Pbcn HfO2 (101) slab in vacuum (5 cation layers), indexed on a 4.9 × 5.7 × 5.2 Å cell, bare by r²SCAN+rVV10 (remark: not checked against measurements; the k-mesh can miss a band edge) → Eea relative to the bulk conduction-band edge (mean of both sides) 1.36 eV
substrate-free ZrO2 film 6 cation layers thick, cut parallel to the (110) plane of the tetragonal P42/nmc crystal, indexed on a 3.6 × 3.6 × 5.2 Å cell, with 1 × (O replaced by 2 Cl) on each face per 26 Å² cell by one-shot HSE06 on r²SCAN+rVV10 orbitals and geometries (remark: not checked against measurements; it may have no barrier to the lower form; only metastable; the k-mesh can miss a band edge) → bulk-referenced EA on the higher-vacuum-level side of the slab 3.95 eV, electron affinity from the bulk CBM at the surface with the lower vacuum level 3.93 eV
a free-standing (001) film of 6 cation layers cut from monoclinic (P21/c) Hf0.5Zr0.5O2, Hf and Zr in alternate planes, with 2 NH3 taken up on each face per 27 Å² cell by r²SCAN+rVV10 (remark: not checked against measurements; the lowest empty level may be a vacuum state; sensitive to the arrangement of H; the k-mesh can miss a band edge) → EA (higher-vacuum-level surface) 0.75 eV, electron affinity Eea of the termination with the lower vacuum energy 0.57 eV, theoretical E_gap (counting any surface states) 3.66 eV